DFT results

| Formula | System | Method | Remark | Energy change from the stoichiometric interface (relative to N2 at 0 K, uncorrected) [eV per N removed] |
|---|---|---|---|---|
| a shorted capacitor of wurtzite AlN (0001) between Ti-ended TiN(111) electrodes | 8 cation planes thick, rock-salt TiN strained to fit the film, abrupt single-domain model, with 1/3 N removed for each outermost cation at its top interface, polarized toward the top interface | RPBE on r2SCAN+rVV10 geometries | not checked against measurements; includes any change in the interface's reconstruction | 3.14 |
| (0001)-oriented wurtzite Al0.67Sc0.33N between shorted (110)-oriented tungsten electrodes | 8 cation planes thick, ordered alloy with zigzag chains of the rarer cation, bcc W strained to fit the film, abrupt single-domain model, with 1/3 N removed for each outermost cation at its top interface, polarized away from the top interface | PBEsol on r2SCAN+rVV10 geometries | not checked against measurements; includes any change in the interface's reconstruction | 1.88 |